{"formula": "Al₃BN₄", "sg": "P6̄m2", "xc": "rVV10", "remark": "doubtful: the cell and its end members may not have kept one structure", "ΔH_mix relative to BN (P6̄m2) and AlN (P6̄m2) [meV atom⁻¹]": 433.3}